AgY$_4$ in I4/mmm, (1 0 1) facet, 3.5 Å thick film by SOGGA -> electron work function 2.93 eV
AuCaSr$_2$ in Pnma, (0 1 0) facet, 5.2 Å thick film by r2SCAN+SOC -> electron work function 2.39 eV
NbNiSi$_2$ in P4/nmm, (1 0 0) facet, 7.1 Å thick film by hybrid DFT (HSE06) (remark: doubtful) -> electron work function 4.55 eV
Mg$_2$Rh$_2$Zn in P4/mbm, (1 0 0) facet, 12.9 Å thick film by r2SCAN+D3(BJ)-ATM -> electron work function 3.87 eV
HfMoZr, (100) thin film, about 8 Å thick, with titanium in place of the outermost zirconium by HISS -> electron work function 3.28 eV
AlBa$_2$GaPd$_6$ in R$\bar{3}$, (11$\bar{2}$0) facet, 13.3 Å thick film by DFT (PBEsol) -> electron work function 3.76 eV
CuFe$_4$Rh$_5$ in P4/mmm, (1 0 1) facet, 5.8 Å thick film by HISS -> electron work function 3.90 eV
Hf$_3$Se$_8$Ta, atomically thin sheet by DFT (PBEsol) -> electron work function 5.02 eV
HfP$_2$Sc in R$\bar{3}$m, (11$\bar{2}$0) facet, 12.9 Å thick film by r2SCAN+SOC -> electron work function 3.85 eV
NNbTa in P2$_1$/m, (0 1 0) facet, 9.3 Å thick film by hybrid DFT (HSE06) -> electron work function 3.51 eV
AgCa$_6$Pt$_5$ in Cmmm, (0 1 0) facet, 14.6 Å thick film by hybrid DFT (HSE06) -> electron work function 2.88 eV
AgMnSe2 in P-3m1, (11-20) surface, 3.8 Å film by DFT (r2SCAN) -> electron work function 5.55 eV
Ca5Pd4Ag in P4/mmm, (110) surface, 9.9 Å film by r2SCAN+D3(BJ)-ATM -> electron work function 2.95 eV
Sc2FeAl4Ge2 in I4/mmm, (100) surface, 4.0 Å film by DFT (PBEsol) -> electron work function 4.02 eV
CHf$_3$N$_4$Zr$_2$ in I4mm, (1 1 0) facet, 6.8 Å thick film by DFT (r2SCAN) -> electron work function 2.33 eV
Al$_3$PdSr, (100) thin film, about 13 Å thick, with gallium in place of the outermost aluminum by DFT (r2SCAN) -> electron work function 3.77 eV